Computed values

Task: estimate the rev-vdW-DF2 result for the dissociation of adsorbed N2H4 into adsorbed NH2NH and H on I-precovered Mo(110) (6.2 I atoms per nm²) (simulation cell of 1.12 nm² in the surface plane).
Answer: d_TS(N-H), breaking bond 1.43 Å, imaginary frequency of the transition state (magnitude, rigid slab) 1347 cm^-1, net atomic Bader charges summed over the adsorbate in the transition state -0.40 e and zero-point energy contribution to the forward activation barrier -0.22 eV

Task: estimate the rev-vdW-DF2 result for the dissociation of adsorbed NH3 into adsorbed NH2 and H on the Si/Ti-terminated Ti5Si3(0001) surface (remark: the program warned about an electronic state).
Answer: d_TS(N-H), breaking bond 1.30 Å, imaginary frequency of the transition state (magnitude, rigid slab) 1051 cm^-1, net atomic Bader charges summed over the adsorbate in the transition state -0.41 e and zero-point energy contribution to the forward activation barrier -0.20 eV